crystal; symmetry; system; functional; remark; specific surface energy [J m⁻²]
AuIn2Sb2; P2/c; (001) surface, 8.6 Å film; r²SCAN; doubtful: it includes the strain energy of another functional's geometry; 0.27
SnSiC2; P3m1; (11-20) surface, 8.4 Å film; PET-OMat-S (machine-learned potential); -; 1.57